With optB88-vdW//rev-vdW-DF2, we obtain for the H2O* → OH* + H* step on the (0001) facet of Ru precovered with 1.3 DMBD per nm² (1.59 nm² cell, dmbd: 2,3-dimethylbutadiene) (remark: the same calculation in rev-vdW-DF2 missed its lab check on clean surfaces' barriers) a forward barrier E_a,fwd, referenced to the adsorbed reactant of 0.78 eV and an activation barrier for the back reaction starting from separately adsorbed products of 1.15 eV.
With ωB97M-V/C-PCM//B3LYP-D4, we obtain for the aqueous-phase reaction of HF with Si(SiH3)(OH)2-SiH3 (Si cluster model) that breaks the Si-Si bond (6 extra explicit H2O, [etchant] = 1 M, associative pathway) (remark: this method missed its lab check) a ΔG(separated reactants → reactant complex) at 25 °C of 15.9 kJ/mol, a Gibbs free energy change at 25 °C from the separated reactants to transition state 1 (Si-F bond-forming step) of 63.6 kJ/mol, a free-energy difference at 25 °C (first intermediate, an adduct, minus separated reactants) of 52.0 kJ/mol, a Gibbs free energy change at 25 °C from the separated reactants to the second intermediate, with the bond broken and a new group bonded to the central atom of 53.3 kJ/mol and a Gibbs free energy of the product complex relative to the separated reactants at 25 °C of -115.3 kJ/mol.
Calculations on HfO2 + 6.25 at.% Er (cation basis), orthorhombic Pbca, antipolar, with 1.56% of O sites empty to balance the dopant charge (epitaxially strained to the (111) plane of the polar phase at +2% biaxial strain, in its own lowest-energy orientation, single Hf30Er2O63 SQS) with GGA-PBEsol (remark: not checked against measurements) yield a smallest of the three pseudocubic lattice parameters of 5.084 Å, an intermediate-length cell edge in the pseudocubic setting of 5.103 Å and a longest cell edge in the pseudocubic setting of 5.261 Å.
With LDA on r2SCAN+rVV10 geometries, we obtain for a ferroelectric o-phase (Pca21) ZrO2 (001) layer between two grounded W (110) contacts (8 cation planes thick, bcc W strained to fit the film, abrupt single-domain model, polarization counted from cubic fluorite, with 1/2 N added for each outermost cation at its top interface, polarized toward the top interface) (remark: the same calculation in HSE06 missed its lab check) a Schottky barrier for electrons Φ_Bn (P away from the contact) of 1.24 eV, an n-type Schottky barrier with polarisation pointing towards the interface of 1.19 eV, a depth of the valence-band maximum below the electrode Fermi level (P away from the interface) of 2.58 eV and a φ_Bp at the interface where P points from the film into the electrode of 2.63 eV.
With LAK on r2SCAN geometries, we obtain for a Ga atom (bonded to 4 O; 2.98 Å from the defect) at an O vacancy (charge 0; the missing O was bonded to 3 Ga; nearest metals Ga at 1.3 Å, Ga at 1.4 Å, Ga at 3.0 Å, Ga at 3.2 Å and Ga at 3.5 Å) in gallium zinc oxide (amorphous, 5 Ga per 1 Zn) (remark: such values missed their lab check; a learned potential made the glass; includes a lasting rearrangement of the glass) a gallium-71 quadrupolar coupling C_Q of 15.9 MHz.
Calculations on the (7 11 9) surface of TiN (space group Fm-3m) (unreconstructed, vicinal to Ti-ended (111), lowest-energy edge termination in PBEsol at midway chemical potentials, whose least coordinated atom is Ti with 3 neighbours, with 1 more N atom per period than the crystal and its terraces would have) with r2SCAN+rVV10 on rescaled PBEsol geometries (remark: not checked against measurements; a single point with large forces left, so relaxing it would change the energy; run without spin, though a magnetic state lies lower) yield a surface energy σ (chemical potentials midway between the pure elements' limits) of 4.0 J m⁻².
Calculations on a C atom (in C4H13N2Si; bonded to 3 H and N; one of 4 alike) of the adsorbed product of the step Ge-H* + SiH(NMe2)3 → Ge-SiH(NMe2)2* + HNMe2 on Ge(100)-(2×1):H with H–Ge–Ge–H dimers (0.78 nm⁻² coverage) with r2SCAN ΔSCF on r2SCAN+rVV10 geometries (remark: its lab check passed, but had no case like this; the product may have lower forms) yield a binding energy E_b of the carbon 1s level with respect to the vacuum level of the surface without adsorbates (calibrated to one measured line) of 290.01 eV.
With harmonic transition-state theory on rev-vdW-DF2, we obtain for the reaction Zn(iPr-amd)(C2H5)* → Zn(iPr-amd)* + C2H5* on Co(0001) (iPr-amd: N,N'-diisopropylacetamidinate) (remark: this method missed its lab check on barriers) a log10 k_f(200 °C) in s⁻¹ of 8.0, a log10 k_f(300 °C) in s⁻¹ of 8.7, a log10 k_f(400 °C) in s⁻¹ of 9.2, a base-10 logarithm of the per-site reverse rate constant in s⁻¹ at 300 °C and unit coverages of 6.9 and a log10 of the reaction probability per gas-surface collision at 300 °C of 0.0.
With HSE, we obtain for hydrogen interstitial (H_i) in a-In-Si-Zn-O with In:Si:Zn = 3:1:2 (remark: a learned potential made the glass; not checked against measurements; in r2SCAN it would probably ionise first at some sites; a larger cell would probably lower r2SCAN's barrier at some sites) a σ over sites of the lowest single-hop barrier for metal-bonded H to hydroxyl, charge -1 of 0.36 eV.
Calculations on interstitial F in alpha-quartz SiO2 (space group P3221) (net spin 0 μB at charge +1 and 1 μB at charge 0, in a metastable form at charge 0) with HISS (remark: the same atoms are lower as another defect; a lower electronic state was found; such values missed their lab check) yield a 0 K emission peak width (FWHM) for capture of a CBM electron by the +1 charge state of 1.66 eV.
Calculations on the reaction Si-CH3 + HBr → Si-Br + CH4 of one molecule with one Si-CH3 bond in organosilicate glass (SiCOH) with CH3/Si = 1/3 (Si30C10O55H30 model) (attack on Si bonded to 3 O and 1 C, cleaving one 1.83 Å bond to C that carries 3 H and 1 Si, at 110°, 110° and 112° to that bond, site chosen for low TS energy) with PBE0-D3(BJ) on r2SCAN+rVV10 geometries (remark: the glass is a bond-switching model) yield a calculated zone-center band gap of the bare supercell before adding the molecule of 7.95 eV, a calculated E_g(Γ) of the cell in the reactant complex of 7.64 eV, a calculated E_LUMO − E_HOMO at Γ for the TS cell of 5.79 eV and a calculated cell bandgap at the Γ point after the reaction of 7.79 eV.
Calculations on the reaction Mo(PhEt)2* → Mo(PhEt)* + PhEt* on Mo(111) (PhEt: ethylbenzene) with harmonic transition-state theory on r2SCAN+rVV10//rev-vdW-DF2 (remark: the same calculation in rev-vdW-DF2 missed its lab check on barriers; an adsorbate's ring lies on the surface, and has nearly left its metal) yield a log10 k_f(200 °C) in s⁻¹ of 10.3, a log10 k_f(300 °C) in s⁻¹ of 10.8 and a log10 k_f(400 °C) in s⁻¹ of 11.1.
With ωB97M-V//ωB97X-D3(BJ), we obtain for the gas-phase dissociation CoCp(CO)(NCMe)⁻ (in loosely held pieces) → Co(CO)(NCMe) + Cp⁻ (NCMe: acetonitrile) (remark: not checked against measurements; the double hybrid and the other functionals disagree; the ion may have a lower form; spin-contaminated) an energy change on dissociation at 0 K of 1.88 eV.
With r²SCAN, we obtain for Si on C's site near the interface of nitrided SiO2 on the polar faces of 4H-SiC (5.8 Å into the 4H-SiC from interface 2, the C face, (000-1), of 4H-SiC against nitrided SiO2, at a site bonded to 4 Si) (remark: one site in one model; the same calculation in HSE06 missed its lab check) a thermodynamic transition level ε(+1/0) relative to the 4H-SiC valence band maximum of 0.11 eV.
Calculations on an ordered monolayer of the alkyne C8H6 (R-C≡CH → RCC* + ½ H2, R = phenyl) on bare Rh(111) surface with optB88-vdW on rev-vdW-DF2 geometries (remark: this kind of calculation missed its lab check) yield a surface density that minimises the energy per adsorbed molecule (3.22, 4.02 and 4.6 compared) of 4.02 molecules/nm².
With r2SCAN+rVV10, we obtain for (2,4-dimethylpentadienyl)(ethylcyclopentadienyl)ruthenium adsorbed on bare RuAl(110) (adsorbed without dissociation, 1.00/nm²) (remark: partly dissociated, with a bond stretched by over 18%) a sum of the net atomic Bader charges over the adsorbate of -1.19 e and a work function shift upon adsorption of -1.67 eV.
Calculations on the reaction cyclo[C(CH2O)CHCHCHCH]* → cyclo[C(CHO)CHCHCHCH]* + H* on Ir(100) with harmonic transition-state theory on optB88-vdW//rev-vdW-DF2 (remark: the same calculation in rev-vdW-DF2 missed its lab check on barriers) yield a log10 k_f(200 °C) in s⁻¹ of 7.1, a log10 k_f(300 °C) in s⁻¹ of 8.2, a log10 k_f(400 °C) in s⁻¹ of 9.0 and a base-10 logarithm of the per-site reverse rate constant in s⁻¹ at 300 °C and unit coverages of 6.4.
With LAK on r2SCAN geometries, we obtain for an In atom (bonded to 5 O; 3.80 Å from the defect) at two interstitial H from a split H2 (charge 0; as one H on metal and a hydroxyl; the metals nearest to either H are Zn at 1.7 Å, Zn at 2.0 Å, In at 2.5 Å, In at 2.6 Å and In at 2.6 Å) in amorphous In-Ga-Zn oxide (In:Ga:Zn = 5:1:3) (remark: such values missed their lab check, which had only other elements; a learned potential made the glass; the sign means little, as η is near 1) an indium-115 quadrupolar coupling C_Q of -156 MHz.
Calculations on Mo replacing Ni at the (101) twin boundary in NiSi with the MnP structure (area per solute atom of 1.01 nm²) with r²SCAN (remark: not checked against measurements) yield a min E_seg vs. substitutional solute in bulk NiSi (E_seg < 0: segregation favored) of -0.23 eV.
With GGA-PBEsol, we obtain for vanadium trialuminide (VAl3) (space group I4/mmm) (D0₂₂, [001] uniaxial-stress tension (transverse and shear stresses zero)) a σ_true (tension, ε = 15%) of 26.6 GPa.
With r²SCAN, we obtain for gold-vacancy-assisted migration of gold-site zinc in gold (Au) (space group Fm-3m) (path: the lowest for long-range travel) a migration barrier of 0.38 eV.
With HSE06 ΔSCF on r2SCAN+rVV10 geometries, we obtain for an O atom (in C4FeO4; bonded to C; one of 2 alike) of the adsorbed product of the step Fe(CO)5 → Fe(CO)4* + CO on hydroxyl-covered monoclinic HfO2(-111) with OH densities of 2.3 nm⁻² (terminal) and 2.3 nm⁻² (bridging) (0.76 nm⁻² coverage) (remark: not checked against measurements; the product may have lower forms; less sure, as electrons probably drifted into a level that the hole pulls down) a core-level O 1s binding-energy shift relative to O bonded to C in gaseous Fe(CO)5, a mean over 5 such atoms of -1.27 eV.
Calculations on fluorine at the oxygen position in zircon (ZrSiO4) (μ_tot(q = 0) = 1 μB, μ_tot(q = -1) = 0 μB, q = 0 in a metastable atomic configuration) with DD-r2SCAN (remark: one charge is never the lowest (negative U); such values missed their lab check) yield a photoluminescence linewidth at 0 K for recombination of a valence-band hole with the defect in charge state -1 of 0.79 eV.
Calculations on N on O's site next to Si on Al's site in rhombohedral LaAlO3 (space group R-3c) (charge +4, C1 symmetry, local vibrational mode: the 2nd highest of 5 found about its light atoms) with HSE06 at r2SCAN's lattice (remark: its lab check passed, but had no case like this) yield a wave number within the harmonic approximation of 1035 1/cm.
With r2SCAN+rVV10, we obtain for the reaction AlCH3(g) + NH2* → NH(AlH(CH3))* (insertion in a surface bond) at a surface In atom on InN(0001) surface with spectator H adatoms away from the reaction site (0.75 ML H coverage, H on an adjacent In, 1.30 nm² surface cell) (remark: the surface rearranged as it relaxed) an Al–N distance for the bond formed in the reaction, in the product of 1.77 Å and an Al–H distance for the bond formed in the reaction, in the product of 1.79 Å.
Calculations on a C atom (bonded to 3 H and Pt; C-Pt 2.04 Å; one of 2 alike) of intact adsorbed Pt(MeCp)Me3 on bare, unpassivated (10-10) GaN (1.01 nm⁻² coverage) with PBEsol ΔSCF on r2SCAN+rVV10 geometries (remark: not checked against measurements; partly dissociated, with a bond stretched by over 18%; at best metastable, as a reacted form is lower) yield a core-level C 1s binding-energy shift (relative to C bonded to 3 H and Pt in gaseous Pt(MeCp)Me3) of -0.39 eV.
With one-shot HSE06 on r2SCAN+rVV10 orbitals and geometries, we obtain for a free-standing (110) slab of tetragonal (P42/nmc) ZrO2 with 6 cation layers (hkl for a 3.6 × 3.6 × 5.2 Å cell, 1 O_ads (peroxo) per 26 Å² cell per side) (remark: not checked against measurements; the bare film is only metastable; it may have no barrier to the lower form; only metastable) a chemisorption energy per O from O2 as a peroxo species on the bare film (negative when favoured) of 0.041 eV and a change in ionization potential relative to the bare film (from the bulk VBM, averaged over both surfaces) of -0.01 eV.
With r2SCAN+rVV10 with HSE06 band edges, we obtain for interstitial P in galena (PbS) (space group Fm-3m) (remark: a lower state may be missing; this method missed its lab check on levels) a ZPL position for electron capture by a center of charge 0 of 0.50 eV, a relaxation energy for electron capture in charge state 0 of 0.22 eV, an average phonon energy for electron capture in charge state 0 of 20 meV, a classical activation energy for non-radiative electron capture by a centre of charge 0 of 0.09 eV and a 300 K emission peak width (FWHM) for capture of a CBM electron by the 0 charge state of 0.26 eV.
Calculations on GaAs (F-43m) with 6.25% of the As atoms replaced by P (1.4×10²¹ cm⁻³) (periodic neutral impurities, r2SCAN lattice of the undoped host, spin-orbit coupling neglected) with HSE06 on r2SCAN geometries (remark: not checked against measurements) yield a number of delocalized host-band carriers per dopant atom of 0.00, a calculated band gap E_g of the undoped host of 1.300 eV and a calculated E_g between filled and empty bands (doped supercell, sampled k-points) of 1.322 eV.
With PW6B95-D3(BJ)//ωB97X-D3(BJ), we obtain for the gas-phase ligand exchange via proton transfer AlH(CH3)2 + CH3C(O)OH → Al(CH3C(O)O)(CH3)2 + H2 an enthalpy of reaction at 298 K of -210.2 kJ/mol.
Calculations on the product complex for the gas-phase ligand-exchange reaction InH2Cl + AlH3 → InH3 + AlH2Cl (calculated as a singlet) with ωB97X-D3(BJ) yield an Al–Cl distance (bond formed in the reaction) of 2.10 Å and a Mayer bond order of the Al–Cl bond formed in the reaction of 1.14.
Calculations on the reaction HfH(cyclo[CCHCHCHCH])Cl* → HfH(cyclo[CCHCHCHCH])* + Cl* on Hf/N-terminated HfN(100) with rev-vdW-DF2 yield a Hf–Cl distance in the transition state, breaking bond of 3.38 Å, a magnitude of the imaginary vibrational wavenumber at the saddle point, slab kept rigid of 85 1/cm, a q_ads(TS), net Bader charge of -1.06 e and a ΔZPE‡ (forward) of -0.03 eV.